Computed values

- Ge_2O≡Ge• dangling bond with added OH, near the Al2O3/Ge(001) interface, 0.2 Å from the bottom Al2O3/Ge(001) interface (interface 2), on the Ge side: r2SCAN (remark: one site in one model; the site was built around H, so may be tight; a lower structure may be missing; the passivant also bonds to other atoms; not checked against measurements) BE relative to a free OH radical (positive = bound), charge state 0 initial and final 3.45 eV, binding energy of OH (positive for bound) referenced to the free OH radical, E_F at the valence-band maximum of Ge 3.39 eV, OH binding energy vs. the free radical, positive when bound, E_F at Ge mid-gap 3.26 eV, energy to remove the bound OH as a free radical, with E_F at the CBM of Ge 3.13 eV